Simulation summary

* NpInRb$_2$O$_6$ (space group Fm$\bar{3}$m): r2SCAN number of electrons in occupied 6d states per Np atom 1.8, barycentre of the filled part of the Np 6d band referenced to the valence band edge E$_v$ -2.90 eV, number of electrons in occupied 5f states per Np atom 3.5, barycentre of the filled part of the Np 5f band referenced to the valence band edge E$_v$ -2.03 eV, number of electrons in occupied 2p states per O atom 4.7, barycentre of the filled part of the O 2p band referenced to the valence band edge E$_v$ -1.79 eV
* TlCs$_2$Br$_3$ (space group C2/m): r2SCAN+rVV10 number of electrons in occupied 5p states per Cs atom 6.0, barycentre of the filled part of the Cs 5p band referenced to the valence band edge E$_v$ -6.93 eV, number of electrons in occupied 6s states per Tl atom 2.0, barycentre of the filled part of the Tl 6s band referenced to the valence band edge E$_v$ -3.24 eV, number of electrons in occupied 6p states per Tl atom 0.8, number of electrons in occupied 4p states per Br atom 5.7
* Sn$_4$Au$_3$CuSr$_2$ (space group P$\bar{4}$m2): r2SCAN number of electrons in occupied 5p states per Sn atom 3.2, band center ε_5p − E$_F$ of occupied Sn states -2.92 eV
* InAgGe$_2$O$_6$ (space group C2/c): r2SCAN number of electrons in occupied 4d states per Ag atom 9.9, barycentre of the filled part of the Ag 4d band referenced to the valence band edge E$_v$ -1.45 eV, number of electrons in occupied 5s states per In atom 0.5, barycentre of the filled part of the In 5s band referenced to the valence band edge E$_v$ -6.68 eV, number of electrons in occupied 5p states per In atom 0.7, barycentre of the filled part of the In 5p band referenced to the valence band edge E$_v$ -5.04 eV
* Ga$_2$La$_8$Sb (space group C2/m): r2SCAN number of electrons in occupied 4p states per Ga atom 2.0, band center ε_4p − E$_F$ of occupied Ga states -1.39 eV, number of electrons in occupied 5s states per Sb atom 1.5, band center ε_5s − E$_F$ of occupied Sb states -9.42 eV, number of electrons in occupied 5p states per Sb atom 3.6, band center ε_5p − E$_F$ of occupied Sb states -2.83 eV
* NiZnSn (space group F-43m): r2SCAN number of electrons in occupied 3d states per Ni atom 9.0, band center ε_3d − E$_F$ of occupied Ni states -1.93 eV, number of electrons in occupied 3d states per Zn atom 10, band center ε_3d − E$_F$ of occupied Zn states -7.33 eV, number of electrons in occupied 5s states per Sn atom 1.6, band center ε_5s − E$_F$ of occupied Sn states -7.66 eV
* C22H24O8 (space group P-1): r2SCAN+rVV10 number of electrons in occupied 2p states per C atom 2.6, barycentre of the filled part of the C 2p band referenced to the valence band edge E$_v$ -5.53 eV, number of electrons in occupied 1s states per H atom 0.6, barycentre of the filled part of the H 1s band referenced to the valence band edge E$_v$ -5.93 eV, number of electrons in occupied 2p states per O atom 4.3, barycentre of the filled part of the O 2p band referenced to the valence band edge E$_v$ -5.03 eV
* TaTiGeC (space group P6$_3$mc): r2SCAN number of electrons in occupied 4p states per Ge atom 2.8, band center ε_4p − E$_F$ of occupied Ge states -3.66 eV, number of electrons in occupied 2p states per C atom 3.3, band center ε_2p − E$_F$ of occupied C states -4.56 eV
* SrZn3Al (space group I4mm): r2SCAN number of electrons in occupied 3d states per Zn atom 10, band center ε_3d − E$_F$ of occupied Zn states -7.37 eV, number of electrons in occupied 3p states per Al atom 3.4, band center ε_3p − E$_F$ of occupied Al states -2.18 eV
* CsRbSe2 (space group P-62m): r2SCAN+rVV10 number of electrons in occupied 5p states per Cs atom 6.0, barycentre of the filled part of the Cs 5p band referenced to the valence band edge E$_v$ -8.29 eV, number of electrons in occupied 4p states per Rb atom 6.0, barycentre of the filled part of the Rb 4p band referenced to the valence band edge E$_v$ -10.94 eV, number of electrons in occupied 4p states per Se atom 4.8, barycentre of the filled part of the Se 4p band referenced to the valence band edge E$_v$ -1.60 eV
* Tl4CeU3S12 (space group Im-3m): r2SCAN+rVV10 number of electrons in occupied 6d states per U atom 2.8, number of electrons in occupied 5f states per U atom 2.9, barycentre of the filled part of the U 5f band referenced to the valence band edge E$_v$ -1.29 eV, number of electrons in occupied 3p states per S atom 4.3, barycentre of the filled part of the S 3p band referenced to the valence band edge E$_v$ -2.05 eV
* In$_2$Rh$_4$Mg$_2$B (space group I4/mmm): r2SCAN number of electrons in occupied 2p states per B atom 2.4, band center ε_2p − E$_F$ of occupied B states -4.67 eV
* BiAgLi$_2$F$_6$ (space group R3): r2SCAN number of electrons in occupied 2p states per F atom 5.7, barycentre of the filled part of the F 2p band referenced to the valence band edge E$_v$ -3.49 eV
* SrCu3In3 (space group Pmmn): r2SCAN number of electrons in occupied 3d states per Cu atom 9.8, band center ε_3d − E$_F$ of occupied Cu states -3.10 eV, number of electrons in occupied 5s states per In atom 1.3, band center ε_5s − E$_F$ of occupied In states -5.54 eV, number of electrons in occupied 5p states per In atom 2.5, band center ε_5p − E$_F$ of occupied In states -2.86 eV
* Ag$_3$Pt (space group Pm$\bar{3}$m): r2SCAN number of electrons in occupied 5d states per Pt atom 9.3, band center ε_5d − E$_F$ of occupied Pt states -2.07 eV, number of electrons in occupied 4d states per Ag atom 9.9, band center ε_4d − E$_F$ of occupied Ag states -4.41 eV
* C$_{10}$H$_{12}$ClN$_3$O$_3$S (space group Cc): r2SCAN+rVV10 number of electrons in occupied 2p states per C atom 2.8, barycentre of the filled part of the C 2p band referenced to the valence band edge E$_v$ -4.48 eV, number of electrons in occupied 1s states per H atom 0.6, barycentre of the filled part of the H 1s band referenced to the valence band edge E$_v$ -5.66 eV, number of electrons in occupied 2p states per O atom 4.5, barycentre of the filled part of the O 2p band referenced to the valence band edge E$_v$ -3.72 eV